Computed values

Compound  Symmetry  System  Functional  Remark  Defect formation enthalpy ΔHf [eV]
Yb5Cu2Cd  I4/mcm  v_{Yb}^{0} defect (14-fold site), 32-atom cell, from the pure elements  HSE06  doubtful: it includes the strain energy of another functional's geometry  0.65